DFT results

compound & space group & functional & result \\
\hline
ScPuBr5 & No. 11 & r2SCAN+rVV10 & abs(m_spin) on Sc (SOC) 0.29 μB; abs(m_spin) on Pu (SOC) 5.03 μB; total spin mag. moment incl. SO coupling 5.86 μB per formula unit \\
NpNi2Ge2 & No. 139 & DFT-r2SCAN & abs(m_spin) on Np (SOC) 3.48 μB \\
NbVPt2 & No. 65 & DFT-r2SCAN & abs(m_spin) on V (SOC) 1.54 μB \\
HfMnAs2 & No. 164 & DFT-r2SCAN & abs(m_spin) on Mn (SOC) 4.02 μB; total spin mag. moment incl. SO coupling 4.11 μB per formula unit \\
YPuO2Te & I4mm & DFT-r2SCAN & abs(m_spin) on Pu (SOC) 4.11 μB; total spin mag. moment incl. SO coupling 4.84 μB per formula unit \\
Sr2YNpO6 & No. 14 & r2SCAN+U & abs(m_spin) on Np (SOC) 1.70 μB \\
Rb2Ni2US4 & No. 12 & DFT-r2SCAN & abs(m_spin) on Ni (SOC) 0.82 μB; abs(m_spin) on U (SOC) 1.72 μB; total spin mag. moment incl. SO coupling 0.10 μB per formula unit \\
Rh2Pd3Pt2 & No. 2 & DFT-r2SCAN & abs(m_spin) on Rh (SOC) 1.04 μB; abs(m_spin) on Pd (SOC) 0.36 μB; abs(m_spin) on Pt (SOC) 0.40 μB; total spin mag. moment incl. SO coupling 3.83 μB per formula unit \\